{"formula": "Ag2Cu3Al8", "sg": "Cmmm", "xc": "GGA-PBEsol", "lowest Γ-point phonon frequency excluding acoustic modes (imaginary reported as negative) [1/cm]": 50.32}
{"formula": "ZrF4", "case": "neutral F vacancy in a sheet, 40-atom cell", "xc": "r²SCAN", "calculated largest energy gap near the Fermi level [eV]": 6.306, "calculated energy separation between the highest filled and lowest empty states [eV]": 0.024}
{"formula": "Ti3Sn", "sg": "Pm-3m, No. 221", "case": "Mn replacing Ti (Mn_Ti), 1 in 24", "xc": "HSE", "remark": "doubtful: the cells may be in different spin or electronic states, so their differences needn't come from the stated change", "ΔE_sub [eV]": -2.1}
{"formula": "GaAl2P2Sb", "sg": "Cm, No. 8", "case": "(010)-oriented surface, 6.0 Å film", "xc": "HSE", "CBM depth below vacuum [eV]": 4.8}
{"formula": "CdZn3S2Te2", "sg": "Cm, No. 8", "case": "Cu replacing Zn (Cu_Zn) (site 6 of 6), 1 in 12", "xc": "r2SCAN+D3(BJ)-ATM", "ΔE_sub [eV]": 1.2}
{"formula": "EuPdP", "sg": "P63/mmc, No. 194", "case": "(11-20)-oriented surface, 6.2 Å film", "xc": "HSE", "remark": "doubtful: it includes the strain energy of another functional's geometry", "E_surf [J m⁻²]": 1.2}
{"formula": "TaSi2C3", "sg": "I-4m2, No. 119", "case": "(100)-oriented surface, 6.3 Å film", "xc": "r²SCAN", "ionization potential [eV]": 4.2}
{"formula": "ReOCl4", "sg": "I4, No. 79", "case": "neutral Cl-site vacancy (V_Cl), 30-atom cell, from the pure elements", "xc": "r²SCAN", "remark": "doubtful: it includes the strain energy of another functional's geometry", "formation energy [eV]": 1.7}
{"formula": "Ba2Sr2Ca3", "sg": "R-3m, No. 166", "case": "neutral Ca antisite on the Ba site (Ca_Ba), 28-atom cell, from the pure elements", "xc": "r²SCAN", "formation energy [eV]": 0.1}
{"formula": "Mg2ScPd", "sg": "F-43m, No. 216", "case": "(110)-oriented surface, 7.1 Å film", "xc": "r²SCAN", "E_surf [J m⁻²]": 1.0}
{"formula": "Sr2HFCl2", "sg": "P-4m2, No. 115", "case": "neutral Sr-site vacancy (V_Sr), 24-atom cell", "xc": "WC", "net spin magnetization integrated over the cell [Bohr magnetons]": 2}
{"formula": "FrGaSSe", "sg": "P-1, No. 2", "case": "(100)-oriented surface, 16.6 Å film", "xc": "r²SCAN", "E_surf [J m⁻²]": 0.4}